DFT results

r2SCAN meta-GGA gives TcCo2Ru (space group P3m1) an energy of formation of 0.12 eV per atom.

r2SCANh gives NdSc(BH4)6 (space group #202) an energy to give off H2 of 0.23 eV per molecule and a mass that the first step gives off as H2 of 2.45 %.

r2SCAN meta-GGA gives Ba3RuP3 (space group #12) a density of 5.08 g/cm³, an energy above competing phases of 110 meV/atom, a cohesive energy of 4.32 eV/atom and a states at Fermi level of 0.17 per eV per atom.

r2SCAN meta-GGA gives ErFe3N4 (space group Pmn21) (remark: 4f moments left out) a net moment of 0.00 μB per atom.

r2SCAN meta-GGA predicts that Mo3Mn (space group #225) has a calculated band gap of 0.00 eV.

r2SCAN+rVV10 gives Mn3CoSb5 (space group #36) a volume of 20.8 Å³ per atom.

r2SCAN meta-GGA gives CsMg(BF4)3 (space group #148) a calculated band gap of 8.65 eV.

r2SCAN meta-GGA predicts that the (010) surface of GeO2 (space group Pnma) has a surface energy of 0.63 J/m².

r2SCAN meta-GGA gives CrNb11N6 (space group Cm) a bulk modulus of 256 GPa.

r2SCAN meta-GGA predicts that V3CoNi2Si3 (space group Pnma) has a largest atomic moment of 1.39 μB, a magnetisation of 0.00 T, a size of the spin polarisation at Fermi level of 0.00 % and a lead of parallel spins over the best other order of -34 meV per magnetic atom.

PET-OMat, by classical dynamics at 300 K predicts that Co2Rh4Be3Al2 (space group I4/mmm) (temperature: 1600) has a linear thermal expansion at 300 K in dynamics under a universal potential of 11.7 10⁻⁶/K.

r2SCAN meta-GGA predicts that chalcopyrite-type ZnSiP2 (100) has a surface energy of 1.13 J/m².